Computed values

| crystal | space group | case | theory | remark | substitution energy E_sub [eV] |
|---|---|---|---|---|---|
| CuAl | P-6m2 | Pb substituting for Cu, 1 in 18 | DFT-PBE | doubtful | 2.86 |
| titania-II | - | substitutional palladium impurity at the titanium site (PdTi), substitution level 1/8 | DFT-r2SCAN | - | 8.93 |
| 4H-carborundum | - | substitutional aluminum impurity at the silicon site (AlSi) (site 1 of 2), substitution level 1/16 | PET-OMat-S+D3(BJ) (machine-learned potential) | - | 1.61 |
| ScAuGe | P63mc | Pt substituting for Au, 1 in 12 | DFT-PBE | - | -1.17 |